DFT results

Within PET-OMat-S (machine-learned potential), cubic AgKCsSbCl$_{6}$ (F$\bar{4}$3m, No. 216) (remark: doubtful: the cell and its end members may not have kept one structure) is found to have a mixing energy relative to Cs$_{2}$AgSbCl$_{6}$ and K$_{2}$AgSbCl$_{6}$ in the Fm$\bar{3}$m structure of 0.924 meV atom⁻¹.